DFT results

According to r²SCAN, AlO$_{4}$V (F$\bar{4}$3m) has a lowest optical phonon at the zone centre (negative if imaginary) of -25.01 cm⁻¹. At the HSE level, Mg2ZrN2 (P-3m1) (-2% uniaxial strain along [0001]) shows a lowest optical phonon at the zone centre (negative if imaginary) of 167.7 cm⁻¹. At the r²SCAN level, Co$_{2}$NbSb$_{2}$V (P$\bar{4}$m2) shows a lowest optical phonon at the zone centre (negative if imaginary) of 63.45 cm⁻¹. According to HSEsol, CdPbS$_{2}$ (P4/mmm) has a lowest optical phonon at the zone centre (negative if imaginary) of 21.64 cm⁻¹. At the HISS level, OSSb (I4/mmm) (ε_[110] = +1%, uniaxial) shows a lowest optical phonon at the zone centre (negative if imaginary) of -150.8 cm⁻¹. According to GGA-PBEsol, β-MoGe2 (I4/mmm) has a lowest optical phonon at the zone centre (negative if imaginary) of 194.2 cm⁻¹. At the GGA-PBEsol level, H$_{6}$Mg$_{2}$Sr (P4/mmm) (at 12 GPa) shows a lowest optical phonon at the zone centre (negative if imaginary) of -320.6 cm⁻¹, a mean electronic relative permittivity of 4.021, a long-wavelength refractive index (mean over directions) of 2.005 and a birefringence (extraordinary less ordinary index) of -0.140. According to r²SCAN, GeSe$_{5}$Sr$_{4}$ (I4) (at the lattice parameters of Ca$_{4}$GeSe$_{5}$) has a lowest optical phonon at the zone centre (negative if imaginary) of 66.10 cm⁻¹.